DFT results

* manganese solute at the Σ7 CSL symmetric tilt boundary (321)[1̄11] in fcc copper, area per solute atom of 0.96 nm²: DFT (PBEsol) (remark: the same calculation in r2SCAN missed its lab check) segregation energy from a substitutional site in bulk Cu (negative if bound) (most stable site) -0.24 eV
* Cl at the Cu(111)/TiN(111) coincidence interface with Ti-terminated TiN, substituting on the most compressed Cu site, one solute atom per 0.66 nm², matched at 4:3 surface cells, rotated by 30°, TiN strained by -2.4% and -2.4%: r2SCAN meta-GGA (remark: not checked against measurements; an idealized interface, with no sites tried inside the TiN) segregation energy from a substitutional site in bulk Cu (negative if bound) 0.01 eV
* Mn at the coincidence interface of Cu(111) with N-terminated WC-type TaN(0001), one solute atom per 0.66 nm², matched at 4:3 surface cells, rotated by 30°, TaN strained by -0.6% and -0.6%: RPBE (remark: not checked against measurements; an idealized interface, with no sites tried inside the TaN) segregation energy from a substitutional site in bulk Cu (negative if bound) (most stable site) -0.86 eV